| formula | case | method | remark | average initial-state O 1s core-level binding energy shift relative to the same atoms in the defect-free structure [eV] |
|---|---|---|---|---|
| amorphous InGaZnO4 (cooled at 3 K/ps) | 10 non-hydroxyl O atoms (those within 4 Å of the defect) at interstitial H (charge -1; as a hydroxyl; nearest metals Ga at 2.4 Å, Zn at 2.5 Å, Zn at 2.6 Å, In at 2.7 Å and In at 2.8 Å) | r2SCAN | not checked against measurements; a learned potential made the glass; metals trap two of the electrons, and in HSE06 such forms are almost never as stable as charge +1; includes a lasting rearrangement of the glass; without the cell's charged background, about 0.2 eV higher per unit of positive charge | -0.05 |